Computed values

Crystal, Symmetry, Case, Functional, Remark, Ballistic Landauer conductance at μ − EF = -0.2 eV [G₀], Ballistic Landauer conductance at μ − EF = -0.1 eV [G₀], Ballistic Landauer conductance at μ − EF = +0.1 eV [G₀], Ballistic Landauer conductance at μ − EF = +0.2 eV [G₀]
tetragonal diplatinum silicide, I4/mmm, "free-standing [001] NW (diameter 0.77 nm), 18-atom Pt₁₂Si₆ repeat unit, axial transport at 300 K", r2SCAN meta-GGA, "not checked against measurements; magnetic here, unlike the bulk, perhaps spuriously; another spin state competes; very sensitive to the Fermi level", 0.785, 1.33, 3.01, 1.98